Calculated properties

vdW-DF-C09 gives a freestanding sheet of Te2Se [R3m] (2L) (remark: doubtful) an electron affinity of 5.47 eV.
HISS predicts that the PbSn4S5(100) surface [I4] (13.7 Å thick film) has an electron affinity of 3.33 eV.